compound; case; theory; remark; result
an O vacancy holding one H in amorphous In-Ga oxide (In:Ga = 1:2); charge 0, with H bonded to Ga at 1.63 Å, In at 2.03 Å, and 2.55 Å from the nearest O; DFT (r2SCAN); a learned potential made the glass; H Bader charge -0.46 e
gas-phase reaction As(OMe)3 + H2O → As(OH)(OMe)2 + MeOH; -; transition-state theory on CCSD(T)//PBE0-D3(BJ); "not checked against measurements; the barrier from the reactants' complex may be much higher"; "log10 of the pseudo-first-order rate coefficient (s⁻¹) at 200 °C under 100 Pa of the co-reactant -10.0; log10 of the pseudo-first-order rate coefficient (s⁻¹) at 300 °C under 100 Pa of the co-reactant -7.9; log10 of the pseudo-first-order rate coefficient (s⁻¹) at 400 °C under 100 Pa of the co-reactant -6.4"
interstitial H in amorphous InGaZnO4 (cooled at 3 K/ps); -; HSE06 (relaxed in HSE06); "a learned potential made the glass; the activation energy is too high, to judge by measurements"; standard deviation across samples of the long-range diffusion barrier starting from the lowest-energy site, charge +1 0.17 eV
CH₂CHCHCH* → CHCHCHCH* + H* on the Si-terminated tetragonal MoSi₂(112) surface; -; r²SCAN+rVV10//rev-vdW-DF2; "the same calculation in rev-vdW-DF2 missed its lab check; the surface itself rearranges"; activation energy from the adsorbed reactant 1.52 eV